{"formula": "aqueous cleavage of the Si-O bond of SiF-O at a corner of the cage Si4O6, whose other corners bear H (a cluster model of SiO2) by HF with H3O⁺", "case": "3 more waters included explicitly, 1 mol dm⁻³ etchant with its components already associated, proceeds associatively", "xc": "ωB97M-V/C-PCM//B3LYP-D4", "remark": "this method missed its lab check; in ωB97M-V/SMD it lies below a neighboring minimum, so is no barrier from that side", "Gibbs free energy of TS2 (Si–O bond cleavage with H transfer) relative to the separated reactants at 25 °C [kJ mol⁻¹]": 35.5}
{"formula": "acid hydrolysis of the Si–N bond of Si(OH)2-NH in the Si(OH)2NH(SiH2NH)2 ring (silicon nitride cluster model) with H3O⁺ in aqueous solution", "case": "3 extra explicit H2O, [etchant] = 1 M, associative pathway", "xc": "ωB97M-V/C-PCM//B3LYP-D4", "remark": "this method missed its lab check; in ωB97M-V/SMD it lies below a neighboring minimum, so is no barrier from that side", "relative Gibbs energy of TS2 (2 H transfers, 25 °C, separated reactants = 0) [kJ mol⁻¹]": 38.8, "Gibbs free energy of TS3 (Si-N bond cleavage) relative to the separated reactants at 25 °C [kJ mol⁻¹]": 44.3}
{"formula": "the aqueous cleavage of the Si-Si bond of SiH2(OH)-Si(GeH3)3 (a cluster model of SiGe) by OH⁻", "case": "3 further explicit waters, etchant at 1 mol/L, associative path", "xc": "r2SCAN-D4/SMD//B3LYP-D4", "remark": "this method missed its lab check; in ωB97M-V/SMD it lies below a neighboring minimum, so is no barrier from that side", "free energy of the second transition state (Si–Si bond breaking) with respect to the isolated reactants at 25 °C [kJ mol⁻¹]": 13.9}
{"formula": "reaction of Si(NH2)2F-NHSiH3 (SiN cluster model) with liquid water to break the Si-N bond", "case": "pure water, 6 explicit water molecules added, via the associative pathway", "xc": "ωB97M-V/SMD//B3LYP-D4", "remark": "this method missed its lab check; in ωB97M-V/SMD it lies below a neighboring minimum, so is no barrier from that side", "Gibbs free energy of the second transition state (H transfer) relative to the separated reactants at 25 °C [kJ mol⁻¹]": 57.2, "G_rel of the 3rd TS (2 H transfers, T = 25 °C, separated reactants as reference) [kJ mol⁻¹]": 55.5, "relative Gibbs energy of TS5 (H transfer, 25 °C, separated reactants = 0) [kJ mol⁻¹]": 16.3}
{"formula": "reaction of Si(OSiH3)3–OH (model compound for SiO2) with HF and the H3O⁺ ion that cleaves the Si–O linkage in water", "case": "3 more waters included explicitly, 1 mol dm⁻³ etchant with its components already associated, proceeds associatively", "xc": "LC-ωPBE-D3(BJ)/SMD//B3LYP-D4", "remark": "this method missed its lab check; in ωB97M-V/SMD it lies below a neighboring minimum, so is no barrier from that side", "Gibbs free energy of the second transition state (H transfer) relative to the separated reactants at 25 °C [kJ mol⁻¹]": 45.0}
{"formula": "the aqueous cleavage of the Si-N bond of Si(NHSiH3)3-NH2 (a cluster model of silicon nitride) by water", "case": "3 further explicit waters, in pure water, associative path", "xc": "r2SCAN-D4/SMD//B3LYP-D4", "remark": "this method missed its lab check; in ωB97M-V/SMD it lies below a neighboring minimum, so is no barrier from that side", "ΔG_TS2 relative to the free reactants (Si-N breaking, T = 25 °C) [kJ mol⁻¹]": -1.2}
{"formula": "aqueous cleavage of the Si-O bond of SiF2-O in the ring SiF2O(SiH2O) (a cluster model of strained SiO2) by water", "case": "pure water, 3 explicit water molecules added, via the associative pathway", "xc": "r2SCAN-D4/SMD//B3LYP-D4", "remark": "this method missed its lab check; in ωB97M-V/SMD it lies below a neighboring minimum, so is no barrier from that side", "Gibbs free energy of the second transition state (H transfer) relative to the separated reactants at 25 °C [kJ mol⁻¹]": -49.2, "TS3 free energy vs. free reactants (H transfer with Si-O bond rupture, 25 °C) [kJ mol⁻¹]": -55.2}
{"formula": "cleavage of the Si–N bond of the silicon nitride cluster model Si(NH2)F2-NH2 by H3PO4 in aqueous solution", "case": "3 extra explicit H2O, [etchant] = 1 M, associative pathway", "xc": "LC-ωPBE-D3(BJ)/SMD//B3LYP-D4", "remark": "this method missed its lab check; in ωB97M-V/SMD it lies below a neighboring minimum, so is no barrier from that side", "Gibbs free energy of the second transition state (H transfer) relative to the separated reactants at 25 °C [kJ mol⁻¹]": 20.6, "ΔG‡ of TS5 measured from the separated reactants (2 H transfers, 25 °C) [kJ mol⁻¹]": -88.1}
{"formula": "the aqueous cleavage of the Ga-P bond of Ga(OH)2(H2O)-PH2 (a cluster model of GaP) by OH⁻", "case": "3 further explicit waters, etchant at 1 mol/L, hydrolysis", "xc": "ωB97M-V/C-PCM//B3LYP-D4", "remark": "this method missed its lab check; in ωB97M-V/SMD it lies below a neighboring minimum, so is no barrier from that side; includes the metal's uptake of water; the metal may hold too few waters", "Gibbs free energy of the second transition state (H transfer) relative to the separated reactants at 25 °C [kJ mol⁻¹]": -1.3}
{"formula": "hydrolytic cleavage of the gallium–phosphorus bond of the GaP model compound Ga(OH)2(H2O)-PH2 by H3O⁺ in aqueous acid", "case": "hydrolytic pathway, 1 M etchant, 3 added explicit waters", "xc": "LC-ωPBE-D3(BJ)/SMD//B3LYP-D4", "remark": "this method missed its lab check; in ωB97M-V/SMD it lies below a neighboring minimum, so is no barrier from that side; includes the metal's uptake of water; the metal may hold too few waters", "ΔG_TS2 relative to the free reactants (Ga-P breaking, T = 25 °C) [kJ mol⁻¹]": -2.3}
{"formula": "HF-induced splitting of Si(OH)3-OSiH3 (SiO2 model cluster) at its Si–O bond under aqueous conditions", "case": "2 extra explicit H2O, [etchant] = 1 M, associative pathway", "xc": "DLPNO-CCSD(T)/CBS//B3LYP-D4 plus ωB97M-V/SMD solvation", "remark": "this method missed its lab check; in ωB97M-V/SMD it lies below a neighboring minimum, so is no barrier from that side", "Gibbs free energy of the second transition state (H transfer) relative to the separated reactants at 25 °C [kJ mol⁻¹]": 53.3, "Gibbs free energy of TS3 (Si-O bond cleavage) relative to the separated reactants at 25 °C [kJ mol⁻¹]": 43.0}
{"formula": "reaction of Si(OH)2F-OH with HF in water that breaks the Si-O bond", "case": "3 extra explicit H2O, [etchant] = 1 M, associative pathway", "xc": "r2SCAN-D4/SMD//B3LYP-D4", "remark": "this method missed its lab check; in ωB97M-V/SMD it lies below a neighboring minimum, so is no barrier from that side", "Gibbs free energy of the second transition state (H transfer) relative to the separated reactants at 25 °C [kJ mol⁻¹]": 10.2}
{"formula": "HF-induced splitting of Si(NH2)3-N(CH3)SiH3 (SiCN model cluster) at its Si–N bond under aqueous conditions", "case": "3 extra explicit H2O, [etchant] = 1 M, associative pathway", "xc": "r2SCAN-D4/SMD//B3LYP-D4", "remark": "this method missed its lab check; in ωB97M-V/SMD it lies below a neighboring minimum, so is no barrier from that side", "Gibbs free energy of the second transition state (H transfer) relative to the separated reactants at 25 °C [kJ mol⁻¹]": -16.9}
{"formula": "aqueous cleavage of the B-O bond of B(OH)2-OPO(OH)2 (a cluster model of borophosphosilicate glass) by OH⁻", "case": "3 extra explicit H2O, [etchant] = 1 M, associative pathway", "xc": "LC-ωPBE-D3(BJ)/SMD//B3LYP-D4", "remark": "this method missed its lab check; in ωB97M-V/SMD it lies below a neighboring minimum, so is no barrier from that side", "Gibbs free energy of the second transition state (H transfer) relative to the separated reactants at 25 °C [kJ mol⁻¹]": -76.3}
{"formula": "wet-etch step in which aqueous OH⁻ breaks the SiHF-Si bond on a Si(100)-like edge of the H-capped Si10 cage", "case": "3 extra explicit H2O, [etchant] = 1 M, associative pathway", "xc": "r2SCAN-D4/SMD//B3LYP-D4", "remark": "this method missed its lab check; no saddle was found, so a constrained structure stands in for it", "free energy of the second transition state (Si–Si bond breaking) with respect to the isolated reactants at 25 °C [kJ mol⁻¹]": -12.0}
{"formula": "H3PO4-mediated B–N bond hydrolysis in B(OH)2–NHSiH3 (SiBN cluster model) in water", "case": "3 extra explicit H2O, [etchant] = 1 M, associative pathway", "xc": "ωB97M-V/SMD//B3LYP-D4", "remark": "this method missed its lab check; in ωB97M-V/SMD it lies below a neighboring minimum, so is no barrier from that side", "Gibbs free energy of the second transition state (H transfer) relative to the separated reactants at 25 °C [kJ mol⁻¹]": 18.4}
{"formula": "the aqueous cleavage of the Si-O bond of Si(OSi(OH)3)2(OH)-OSi(OH)3 (a cluster model of SiO2) by HF", "case": "3 further explicit waters, etchant at 1 mol/L, associative path", "xc": "PBE0-D3(BJ)/SMD//B3LYP-D4", "remark": "this method missed its lab check; in ωB97M-V/SMD it lies below a neighboring minimum, so is no barrier from that side", "Gibbs free energy of TS2 (Si–O bond cleavage with H transfer) relative to the separated reactants at 25 °C [kJ mol⁻¹]": 51.8}
{"formula": "the aqueous cleavage of the P-O bond of PO(OH)2-OSi(OH)3 (a cluster model of phosphosilicate glass) by water", "case": "3 further explicit waters, in pure water, associative path", "xc": "ωB97M-V/C-PCM//B3LYP-D4", "remark": "this method missed its lab check; in ωB97M-V/SMD it lies below a neighboring minimum, so is no barrier from that side", "Gibbs free energy of the second transition state (H transfer) relative to the separated reactants at 25 °C [kJ mol⁻¹]": 95.6}
{"formula": "F⁻-induced Si–N bond scission in Si(NHSiH3)(OH)2-NHSiH3 (a cluster representing silicon nitride) in water", "case": "3 extra explicit H2O, [etchant] = 1 M, associative pathway", "xc": "ωB97M-V/C-PCM//B3LYP-D4", "remark": "this method missed its lab check; in ωB97M-V/SMD it lies below a neighboring minimum, so is no barrier from that side", "Gibbs free energy of the second transition state (H transfer) relative to the separated reactants at 25 °C [kJ mol⁻¹]": 55.6}
{"formula": "Si–N scission of a water-solvated silicon nitride cluster (Si(NH2)3-N(SiH3)2) by HF in combination with the H3O⁺ cation", "case": "3 more waters included explicitly, 1 mol dm⁻³ etchant with its components already associated, proceeds associatively", "xc": "ωB97M-V/C-PCM//B3LYP-D4", "remark": "this method missed its lab check; in ωB97M-V/SMD it lies below a neighboring minimum, so is no barrier from that side", "relative Gibbs energy of TS2 (2 H transfers, 25 °C, separated reactants = 0) [kJ mol⁻¹]": -42.7, "G_rel of the 3rd TS (H transfer, T = 25 °C, zero at separated reactants) [kJ mol⁻¹]": -89.4}
{"formula": "the aqueous cleavage of the Si-Si bond of SiH2(SiH3)-SiH3 (a cluster model of silicon) by F⁻", "case": "3 further explicit waters, etchant at 1 mol/L, associative path", "xc": "ωB97M-V/SMD//B3LYP-D4", "remark": "this method missed its lab check; no saddle was found, so a constrained structure stands in for it", "free energy of the second transition state (Si–Si bond breaking) with respect to the isolated reactants at 25 °C [kJ mol⁻¹]": 98.0}
{"formula": "aqueous cleavage of the Si-N bond of Si(OH)3-NH2 (a cluster model of silicon nitride) by NH2OH (by its O)", "case": "3 extra explicit H2O, [etchant] = 1 M, associative pathway", "xc": "ωB97M-V/C-PCM//B3LYP-D4", "remark": "this method missed its lab check; in ωB97M-V/SMD it lies below a neighboring minimum, so is no barrier from that side", "Gibbs free energy of the second transition state (H transfer) relative to the separated reactants at 25 °C [kJ mol⁻¹]": 32.0}
{"formula": "Ge–Ge oxidation in Ge(OH)3–GeH3 (Ge cluster model) by HO2⁻(aq)", "case": "3 extra explicit H2O, [etchant] = 1 M, multistep oxidation pathway", "xc": "ωB97M-V/C-PCM//B3LYP-D4", "remark": "this method missed its lab check; probably too high, as this functional overestimates saddles with a long O-O bond", "free energy of the second transition state (formation of the Ge-O bond, cleavage of the Ge-Ge and O-O bonds and 2 hydrogen transfers) with respect to the isolated reactants at 25 °C [kJ mol⁻¹]": 58.4}
{"formula": "HF-induced splitting of Ge(OH)3-OGeH3 (GeO2 model cluster) at its Ge–O bond under aqueous conditions", "case": "3 extra explicit H2O, [etchant] = 1 M, associative pathway", "xc": "r2SCAN-D4/SMD//B3LYP-D4", "remark": "this method missed its lab check; in ωB97M-V/SMD it lies below a neighboring minimum, so is no barrier from that side", "Gibbs free energy of the second transition state (H transfer) relative to the separated reactants at 25 °C [kJ mol⁻¹]": 2.8}